DFT results

Q: What does PBE0-D3(BJ) give for the gas-phase reaction NbBr4 → NbBr3 + Br?
A: The Nb-Br distance to the leaving ligand in the reactant is 2.410 Å, the total Wiberg-Mayer bond order to the leaving ligand is 1.09, the relaxed force constant of the bond that breaks is 227 N/m, the Bader charge on the leaving ligand in the reactant is -0.48 e and the electronic dissociation energy to unrelaxed fragments is 384 kJ/mol.

Q: What does PBE0-D3(BJ) give for the gas-phase reaction NbF4Br → NbF4 + Br?
A: The Nb-Br distance to the leaving ligand in the reactant is 2.404 Å, the total Wiberg-Mayer bond order to the leaving ligand is 1.11, the relaxed force constant of the bond that breaks is 219 N/m, the Bader charge on the leaving ligand in the reactant is -0.43 e and the electronic dissociation energy to unrelaxed fragments is 388 kJ/mol.